Computed values

Within HISS, a V_O–2F complex near the a-Al2O3/β-Ga2O3(-201) interface (at a depth of 0.7 Å in amorphous Al2O3 from interface 2) (remark: one site in one model; a lower structure may be missing; includes a wider rearrangement of the stack; not checked against measurements) is found to have a passivation reaction energy (negative if exothermic) exchanging atoms with F2 molecules (Fermi level at mid-gap of β-Ga2O3) of -6.53 eV and a passivation reaction energy (negative if exothermic) from 2 HF, releasing H2 (Fermi level at mid-gap of β-Ga2O3) of -0.45 eV.
A Si dangling bond (backed by three Si, a centre of the Pb family) with added F near the interface of (110)-oriented Si with a HfO2/SiO2 stack on top (0.9 Å beneath the top (110) surface of Si in contact with SiO2, interface 1) was studied in r2SCAN (remark: one site in one model; the site was built around H, so may be tight; a lower structure may be missing; not checked against measurements), where its passivation reaction energy referenced to molecular F2 (EF at Si mid-gap, negative = exothermic) equals -4.25 eV and its passivation energy with HF, releasing 1/2 H2 (negative if exothermic, Fermi level at Si midgap) equals -1.43 eV.
an O vacancy with added F near the interface of SiO2 on Si0.5Ge0.5(001) strained to Si (0.3 Å into the Si0.5Ge0.5 from interface 1) was studied in HSE06 (remark: one site in one model; not checked against measurements), where its passivation energy ΔE_pass w.r.t. molecular F2 at EF − E_VBM = Eg/2 in Si0.5Ge0.5 (< 0 if exothermic) equals -3.53 eV and its defect passivation reaction energy from HF evolving 1/2 H2, exothermic negative, EF at midgap of Si0.5Ge0.5 equals -0.63 eV.